* bare RuAl(110) surface, surface Ru atom (bonded to 6 Al and 4 Ru, and to C and O of the adsorbate; 0.1 Å above the adsorbate-free surface's top heavy atom) beside intact adsorbed acetic acid, 1.00 nm⁻² coverage: RPBE ΔSCF on r2SCAN+rVV10 geometries (remark: its lab check passed, but had no case like this) XPS chemical shift of Ru 3d5/2 from the substrate component 0.43 eV